Simulation summary

- Heusler Ni2MnSb, (110) slab, 6.2 Å film: LDA density of states within about 0.2 eV of the Fermi level 0.733 states/eV per atom, spin polarisation near the Fermi level -17.29 %, largest spin moment on one atom 3.499 μB
- Nb2W (Fmmm): GGA-PBEsol density of states within about 0.2 eV of the Fermi level 0.894 states/eV per atom, mean Fermi velocity 5.742 10⁵ m/s